Computed values

compound  symmetry  system  theory  remark  result
(101) surface of α-cristobalite SiO2 with a single-silanol density of 4.9 nm⁻²  -  surface O atom (bonded to Si, and to Fe of the adsorbate; accepting an H bond from O; 0.5 Å below the adsorbate-free surface's top heavy atom) beside the adsorbed product of the step O-Fe(C5H5)* + O3 → O-Fe(C5H5O3)* (earlier: FeCp2 binds at O-H and loses Cp as CpH), coverage 0.61 × 10¹⁴ cm⁻²  r2SCAN+rVV10  the product may have lower forms  r(O-Si) 1.60 Å; r(O_surf–Fe_ads) 1.88 Å; hydrogen-bond distance to the H of the donor O–H group 2.08 Å
wurtzite ZnO  P63mc  As on O's site, net spin 1 μB at charge +2 and 2 μB at charge +1, in a metastable form at charge +2  HSE06 hybrid DFT  one charge is never the lowest (negative U); a lower electronic state was found  (+2/+1) charge transition level above the VBM 0.32 eV; (+2/+1) charge transition level below the CBM 2.22 eV
monoclinic hafnium(IV) oxide  P2_1/c, monoclinic  complex formed by a Sn substitutional on Hf and a N substitutional on O, charge 0, spin 1/2, on the O site with 3 Hf at a mean 2.08 Å, about C1 symmetry, nucleus: N with 1 Sn at 2.06 Å and 2 Hf at 2.16 to 2.19 Å, part of the defect and with the most spin  HSE06 hybrid DFT  this charge is never the stable one  ¹⁴N Fermi contact hyperfine constant 22.2 MHz; axial part b of the ¹⁴N hyperfine interaction (A∥ = a_iso + 2b) 38.5 MHz; ¹⁴N quadrupole coupling constant e²qQ/h 5.64 MHz; EFG asymmetry parameter η 0.66; net unpaired spin inside the atomic Voronoi polyhedron 0.887 electrons; s-orbital spin population in the atom's PAW sphere 0.019 electrons
a-InGaZnO (In:Ga:Zn = 1:1:4)  -  Zn atom (bonded to 4 O; to 3 O without the defect; 2.59 Å from the defect) at an O vacancy holding two H (charge +2; as one H on metal and a hydroxyl; the missing O was bonded to 1 In, 1 Ga and 2 Zn; nearest metals Ga at 1.9 Å, Zn at 2.0 Å, In at 2.6 Å, Ga at 3.3 Å and Zn at 3.5 Å)  r2SCAN meta-GGA  such values missed their lab check; a learned potential made the glass; the structure isn't a minimum in HSE06  C_Q (e²qQ/h) of ⁶⁷Zn -27.0 MHz; EFG asymmetry parameter η 0.56
Br2-induced oxidation in water of the Ga–Sb linkage in a GaCl2(H2O)–SbH2 cluster representing GaSb  -  multistep oxidation in 1 M etchant with 3 extra explicit solvent waters  ωB97M-V/SMD//B3LYP-D4  this method missed its lab check; a deeper minimum may come first, from which it would be higher; rough, as its top isn't a saddle; the metal has fewer neighbors than in many solids, so may react far more easily than its film; the metal may hold too few waters; ωB97M-V's barriers on metals are below measured ones  Gibbs free energy barrier at 25 °C (largest rise from the reactants or any preceding minimum) 7.8 kJ mol⁻¹; lg(k/s⁻¹) per bond from Eyring theory at 25 °C and c(etchant) = 1 mol/L 11.4
CF2 adsorbed on GaAs(110), with one OH on each top Ga and one H on each top As  -  coverage 0.74 per nm², intact  RPBE-D3//r2SCAN+rVV10  not checked against measurements; the surface is metastable, as it has a lower form; at best metastable, as a reacted form is lower in r2SCAN+rVV10; a bond of the surface opens  E_slab+ads − E_slab − E_ads,free -0.76 eV
the reaction NiCp(NO)* → Ni(Cp)* + NO* on Al/Ni-terminated NiAl(110) precovered with 10.7 H per nm²  -  0.94 nm² cell  RPBE//rev-vdW-DF2  the barrier may be too high, as the path starts above the reactants' lowest state; the layer rearranges into a higher form than its reference, and a lower one may exist  transition-state energy relative to the gas-phase reactant 0.79 eV; transition-state destabilisation relative to the clean surface, both energies referenced to the gas (positive = less stable) 0.70 eV
TiBr4/C54-TiSi2(111) (Si termination, I precoverage 5.9 nm⁻²)  -  in-plane cell area 1.36 nm²  rev-vdW-DF2  this method missed its lab check on clean surfaces; an adsorbed state may be short-lived; the layer has a lower arrangement that the search missed; it binds differently on the clean surface  E_ads − E_ads(clean surface), positive if weaker 0.48 eV
H3O⁺-assisted hydrolysis of Si(OH)F2–OSiH3 (a cluster mimicking SiO2) at the Si–O bond in water  -  no extra explicit H2O, [etchant] = 1 M, associative mechanism  r2SCAN-D4/SMD//B3LYP-D4  this method missed its lab check; with so few waters the separated reactants lie too high, so the etchant seems too reactive  Gibbs free energy of association of the separated reactants into the reactant complex at 25 °C 8.2 kJ mol⁻¹; ΔG at 25 °C from the separated reactants to the first transition state (Si–O bond formation with hydrogen transfer) 96.8 kJ mol⁻¹; relative Gibbs energy of the intermediate adduct (25 °C, separated reactants taken as zero) 60.6 kJ mol⁻¹; ΔG(separated reactants → TS2) for Si–O bond cleavage with transfer of hydrogen at 25 °C 90.4 kJ mol⁻¹; ΔG of the product complex vs. separated reactants (25 °C) 46.0 kJ mol⁻¹
amorphous In-Ga mixed oxide with a molar In-to-Ga ratio of 1:2  -  O atom (neighbours Ga at 1.82 Å (which has 4 O), In at 2.21 Å (7 O), In at 2.22 Å (5 O); 2.97 Å from the defect) at an O vacancy (charge 0; the missing O was bonded to 1 In and 2 Ga; nearest metals In at 1.7 Å, Ga at 1.8 Å, Ga at 2.8 Å, Ga at 3.1 Å and In at 3.3 Å)  LAK on r2SCAN geometries  such values missed their lab check; a learned potential made the glass; includes a lasting rearrangement of the glass  C_Q(¹⁷O) 2.69 MHz; EFG asymmetry parameter η 0.44
a-SiOC (9 at.% C, H-free, Si42C10O64 supercell)  -  reaction Si-C + HBr → Si-Br + H-C of one molecule with one Si-C bond, min. found across such bonds  PBE0-D3(BJ) on r2SCAN+rVV10 geometries  barely checked against measurements; the glass is a bond-switching model; probably about 0.2 eV too low, to judge by coupled cluster on molecules; the molecule may have easier ways to react  transition-state energy relative to the gas-phase molecule and pristine glass 1.12 eV
Ta2AlC  P6_3/mmc, hexagonal  one F atom captured by the Al monovacancy  r2SCAN+rVV10 on rescaled r2SCAN geometries  not checked against measurements  log₁₀ cv for 50% F trapping at 100 °C (cv in vacancies per host atom) -16.5; log₁₀ cv for 50% F trapping at 400 °C (cv in vacancies per host atom) -9.5; log₁₀ cv for 50% F trapping at 800 °C (cv in vacancies per host atom) -6.3